Computed values

We ran DFT-HSE06 on TaSc2Ru3 (P4/mmm) (on the lattice of TaTi2Ru3) and found that its computed energy band gap is 0.00 eV.

We ran DFT-PBEsol on Li3Ga (Fm-3m) and found that its computed energy band gap is 0.00 eV.